DFT results

Formula & Space group & Functional & Unsigned quadrupole coupling constant (QCC) of Co [MHz] & Highest pure quadrupole resonance frequency of cobalt [MHz] & Vzz(Ge) [×10²¹ V/m²] & (Vxx − Vyy)/Vzz at the Ge site & Unsigned quadrupole coupling constant (QCC) of Ge [MHz] & Highest pure quadrupole resonance frequency of germanium [MHz] \\
\hline
strontium cobalt germanide (SrCoGe2) & #166 & DFT-r2SCAN & 57.7 & 12.4 & 4.55 & 0.00 & 21.6 & 3.59 \\